DFT-r2SCAN predicts that CaCuF4 (I4/mcm) has an isochoric specific heat at 298 K of 0.712 J/(g K).
r2SCAN+rVV10 predicts that BaCuScTe2Se (Cmcm) has an isochoric specific heat at 298 K of 0.250 J/(g K).
DFT-r2SCAN predicts that BaBiO(AsO4) (P-1) has an isochoric specific heat at 298 K of 0.314 J/(g K).
DFT-r2SCAN predicts that Ca3ZnON2 (P4/mmm) has an isochoric specific heat at 298 K of 0.633 J/(g K).
r2SCAN+rVV10 predicts that ordered Cs0.75Rb0.25Cl (Cmmm) has an isochoric specific heat at 298 K of 0.313 J/(g K).
r2SCAN+rVV10 gives Ca2MgBiSb (Cmc21) an isochoric specific heat at 298 K of 0.274 J/(g K).
DFT-r2SCAN predicts that YCuZnAs2 (P3m1) has an isochoric specific heat at 298 K of 0.324 J/(g K).
r2SCAN+U gives CaNi3(P2O7)2 (P21/c) an isochoric specific heat at 298 K of 0.635 J/(g K).
r2SCAN+U predicts that MnAl2TiO6 (R3) has an isochoric specific heat at 298 K of 0.696 J/(g K).
r2SCAN+U gives Sr3ZnNiO6 (R-3c) an isochoric specific heat at 298 K of 0.464 J/(g K).
DFT-r2SCAN gives CsBiO2 (C2/c) an isochoric specific heat at 298 K of 0.235 J/(g K).
r2SCAN+rVV10 predicts that BaGd2Se4 (Pnma) has an isochoric specific heat at 298 K of 0.221 J/(g K).
r2SCAN+rVV10 predicts that K5CuPoO2 (P4/mmm) has an isochoric specific heat at 298 K of 0.416 J/(g K).
r2SCAN+rVV10 gives SiH2 (P21/m) an isochoric specific heat at 298 K of 1.27 J/(g K).
DFT-r2SCAN predicts that SrRuF6 (P-1) has an isochoric specific heat at 298 K of 0.550 J/(g K).
DFT-r2SCAN gives MgZn2BeO4 (I-42m) an isochoric specific heat at 298 K of 0.625 J/(g K).
DFT-r2SCAN predicts that Ca2PF (Pmmn) has an isochoric specific heat at 298 K of 0.699 J/(g K).
DFT-r2SCAN predicts that filled skutterudite ThFe4P12 has an isochoric specific heat at 298 K of 0.420 J/(g K).
r2SCAN+U predicts that sarcopside-type Ni3(PO4)2 (P21/c) has an isochoric specific heat at 298 K of 0.591 J/(g K).
DFT-r2SCAN predicts that double perovskite Cs2NaScF6 has an isochoric specific heat at 298 K of 0.502 J/(g K).
DFT-r2SCAN gives Ba2HfOS3 (Immm) an isochoric specific heat at 298 K of 0.284 J/(g K).
DFT-r2SCAN predicts that Na2SnTeO6 (P21/c) has an isochoric specific heat at 298 K of 0.496 J/(g K).
r2SCAN+U gives Mg6FeO8 (Fm-3m) an isochoric specific heat at 298 K of 0.820 J/(g K).
r2SCAN+rVV10 gives AuPS2 (Pm) an isochoric specific heat at 298 K of 0.295 J/(g K).
DFT-r2SCAN gives Au2O3 (Fdd2) an isochoric specific heat at 298 K of 0.214 J/(g K).
r2SCAN+U gives CaFeF5 (P21/c) an isochoric specific heat at 298 K of 0.775 J/(g K).
r2SCAN+rVV10 predicts that Se2Cl2 (P21/c) has an isochoric specific heat at 298 K of 0.412 J/(g K).
r2SCAN+U predicts that CoRuF6 (R-3) has an isochoric specific heat at 298 K of 0.601 J/(g K).
DFT-r2SCAN gives BaNdCuO2(BO3) (P4bm) an isochoric specific heat at 298 K of 0.388 J/(g K).
r2SCAN+rVV10 gives Cd8Te7Se (F-43m) an isochoric specific heat at 298 K of 0.208 J/(g K).
DFT-r2SCAN gives ordered AgGa0.5Al0.5O2 (P-3m1) an isochoric specific heat at 298 K of 0.404 J/(g K).
DFT-r2SCAN gives BaCu2O4 (I41/a) an isochoric specific heat at 298 K of 0.414 J/(g K).